DFT results

Na₃Y₃IrO₈ [R3̄m] | r2SCAN | electron density-of-states effective mass: 9.9 m₀ | NC (300 K): 7.8e+20 cm^-3 | energy distance to the next-lowest conduction band with the same spin orientation: 1.83 eV | effective mass of a hole (m*h): 4.6 m₀ | hole DOS effective mass: 7.7 m₀ | effective density of states in the valence band at room temperature: 5.4e+20 cm^-3
CaInF₅ [C2/c] | r2SCAN | electron density-of-states effective mass: 0.65 m₀ | NC (300 K): 1.3e+19 cm^-3 | energy distance from the lowest conduction band to the next: 2.24 eV | effective mass of a hole (m*h): 7.4 m₀ | hole DOS effective mass: 7.5 m₀ | effective density of states in the valence band at room temperature: 5.2e+20 cm^-3
Lu₂MnTiO₆ [P2₁/c] | r2SCAN+U | electron density-of-states effective mass: 3.0 m₀ | NC (300 K): 1.3e+20 cm^-3 | energy distance to the next-lowest conduction band with the same spin orientation: 0.06 eV | effective mass of a hole (m*h): 8.7 m₀ | hole DOS effective mass: 12 m₀ | effective density of states in the valence band at room temperature: 1e+21 cm^-3
CuMgP₂O₇ [C2] | r2SCAN | electron density-of-states effective mass: 18 m₀ | NC (300 K): 1.9e+21 cm^-3 | energy distance to the next-lowest conduction band with the same spin orientation: 4.17 eV | effective mass of a hole (m*h): 14 m₀ | hole DOS effective mass: 12 m₀ | effective density of states in the valence band at room temperature: 1e+21 cm^-3